Calculated properties

Calculations on rhodium dioxide (P-3m1, No. 164) with r²SCAN+rVV10 yield a volume of 11.1 Å³/atom.